Computed values

Compound & Symmetry & Theory & Result \\
\hline
Ti3O & Pmma & DFT (r2SCAN) & crystal density 4.96 g cm⁻³; energy relative to competing phases -20 meV atom⁻¹; cohesive energy 5.75 eV atom⁻¹; N(EF) 0.45 per eV per atom \\
Ca7Ag24PdF48 & Cm & DFT (r2SCAN) & calculated band gap Eg 0.00 eV \\